DFT results

HSE06 run on TaRhNi2 (Amm2), C_i⁰, 32-atom supercell finished: density of states within about 0.4 eV of the Fermi level = 0.280 states/eV per atom
LAK run on YbBr2 (Pbcn) (remark: doubtful: it includes the strain energy of another functional's geometry) finished: formation energy = -2.5 eV per atom
r2SCAN run on (10-10)-oriented ScCu3Ga2 surface (P63/mmc), 3.6 Å thick (remark: doubtful) finished: density of states within about 0.2 eV of the Fermi level = 0.660 states/eV per atom
PBEsol run on (100)-oriented Hf2Ti4In3 surface (C2/m), 13.8 Å thick finished: density of states within about 0.2 eV of the Fermi level = 1.011 states/eV per atom
r2SCAN run on SrZn2GeSi (I4mm), V_Sr⁰, 25-atom supercell finished: density of states within about 0.4 eV of the Fermi level = 0.200 states/eV per atom
SOGGA run on (110)-oriented LaYAg2 surface (Fm-3m), 10.4 Å thick finished: density of states within about 0.2 eV of the Fermi level = 1.081 states/eV per atom
EV93 run on (11-20)-oriented ordered Mg0.2Cd0.8S surface (R3m), 6.2 Å thick finished: electron affinity = 3.3 eV
PBEsol run on Ca2VO3 (C2/m), Cr_V, site fraction 1/8 finished: net spin moment of the cell = 1 μB, largest spin moment on one atom = 3.142 μB